Simulation summary

r2SCAN molecular dynamics run on clean (111) surface of platinum, one impact of a neutral 14.3 eV Xe atom, impact at 45° to the surface normal on a slab at 0 K, incoming line at perpendicular distances of 0.94 and 1.90 Å from two uppermost Pt atoms, depth positive below the highest host atom and negative above (remark: one trajectory, not a mean) finished: potential energy change at 1.3 fs = -0.07 eV, potential energy change at 16.5 fs = -0.11 eV, potential energy change at 30.6 fs = -0.13 eV, potential energy change at 44.7 fs = -0.02 eV, potential energy change at 59 fs = 0.76 eV, potential energy change at 74 fs = 2.53 eV
r2SCAN molecular dynamics run on Si(100)-(2×1), with one H on each dimer atom, one impact of a neutral 25 eV Ar atom, incident along the normal, aimed at a point 0.1 Å from the middle of the widest gap between the top atoms, on a line that passes 1.91 Å from Si 1.2 Å below the top and 0.15 Å from Si 2.5 Å below the top, slab at 0 K, depths below the host's highest atom, negative above it (remark: one trajectory, not a mean) finished: potential energy change at 1.2 fs = -0.02 eV, potential energy change at 7.1 fs = 0.03 eV, potential energy change at 13 fs = 0.18 eV, potential energy change at 19 fs = 0.77 eV, potential energy change at 25.1 fs = 2.80 eV, potential energy change at 31.6 fs = 7.74 eV
r2SCAN molecular dynamics run on fluorinated monoclinic HfO2(-111) surface with 18.3 F atoms per nm², one impact of a neutral 35 eV Ar atom, normal impact, in-plane distance from the aim point 1.14 Å for F (height 1.0 Å) and 1.30 Å for Hf (depth 0.5 Å), sample at 0 K, depths referenced to the topmost host atom, negative outward (remark: one trajectory, not a mean) finished: potential energy change at 188.7 fs = 13.28 eV, potential energy change at 272 fs = 13.21 eV
r2SCAN molecular dynamics run on bare W(100), one impact of a neutral 8 eV He atom, incident along the normal, on a line that passes 0.19 Å from W 1.5 Å below the top and 0.21 Å from W 4.7 Å below the top, slab at 0 K, depths below the host's highest atom, negative above it (remark: one trajectory, not a mean) finished: potential energy change at 0.7 fs = 0.11 eV, potential energy change at 4 fs = 0.36 eV, potential energy change at 7.4 fs = 0.97 eV, potential energy change at 11.1 fs = 2.21 eV, potential energy change at 15.3 fs = 3.96 eV, potential energy change at 20.1 fs = 7.34 eV